We ran HSEsol on β-Br$_3$CsPb and found that its calculated band-gap energy is 2.3 eV.